DFT results

Compound & Space group & Method & Result \\
\hline
C12H15Cl2NO2S & Cc & r2SCAN+rVV10 & H–N nearest-neighbor distance 1.02 Å; C–H nearest-neighbor distance 1.08 Å; C–C nearest-neighbor distance 1.39 Å; O–S nearest-neighbor distance 1.44 Å; C–Cl nearest-neighbor distance 1.73 Å \\
Sn₄Ga₂Ba₃ & C2/m & r²SCAN & per-atom electron population of the occupied Sn(5s) states 1.4; occupied Sn 5s band centre relative to EF -7.43 eV; per-atom electron population of the occupied Sn(5p) states 3.1; occupied Sn 5p band centre relative to EF -2.38 eV \\